With r2SCAN, we obtain for Na8SnSi6O18 (space group R-3m) an electron Frohlich coupling of 3.39, an electron polaron binding of 190 meV, an electron polaron mass of 1.0 m_e, a hole Frohlich coupling of 12.6 and a mean longitudinal polar phonon of 54 meV. With r2SCAN, we obtain for AgAlGeO4 (space group I-4) an electron Frohlich coupling of 1.98, an electron polaron binding of 105 meV, an electron polaron mass of 0.59 m_e, a hole Frohlich coupling of 6.99 and a mean longitudinal polar phonon of 52 meV.